Calculated properties

With r2SCAN+rVV10, we obtain for acetic acid adsorbed on α-cristobalite SiO2(101) with 2.4 OSiMe3 and 2.4 OH per nm² (coverage 0.61 per nm², intact) (remark: distant slab atoms move, so it may depend on the cell's size; one of several forms of this termination; at best metastable, as a reacted form is lower in r2SCAN+rVV10) a shortest hydrogen bond (O-H···O, from the adsorbate's H to the acceptor) of 1.71 Å, a largest change in C-O bond length on adsorption of -0.030 Å, a largest change in O-H bond length on adsorption of 0.024 Å and a largest change in C-H bond length on adsorption of 0.001 Å.
Calculations on 2,2,6,6-tetramethyl-3,5-heptanedione (enol) adsorbed on hydroxylated α-Al2O3(0001), with 15.3 bridging OH per nm² (coverage 0.73 per nm², intact) with r2SCAN+rVV10 yield a shortest hydrogen bond (O-H···O, from the surface's H to the acceptor) of 1.91 Å, a largest change in O-H bond length on adsorption of -0.019 Å and a largest change in C-C bond length on adsorption of -0.010 Å.